Within HSE06 ΔSCF on r²SCAN+rVV10 geometries, an N atom (in C9H17N2Zr; bonded to 2 C and Zr, and to Hf of the surface; one of 2 alike) of the adsorbed product of the step O-H* + ZrCp(NMe2)3 → O-Zr(C5H5)(NMe2)2* + HNMe2 on hydroxylated monoclinic HfO2(-111), with 2.3 terminal OH and 2.3 bridging OH per nm² (coverage 0.76 per nm²) (remark: its lab check passed, but had no case like this; the product may have lower forms) is found to have a core-level N 1s binding energy (from the vacuum level of the adsorbate-free surface, calibrated to one measured line) of 403.12 eV.
The reaction Hf* + 4 F* + 2 CH3CN(g) → Hf vacancy + HfF4(CH3CN)2(g) at a top Hf atom (originally bonded to 6 F) on HfF₄ surface with (100) orientation (1.52 nm² supercell) was studied in HSE06-D3(BJ)//r²SCAN+rVV10 (remark: not checked against measurements), where its overall reaction energy per atom removed equals 1.97 eV.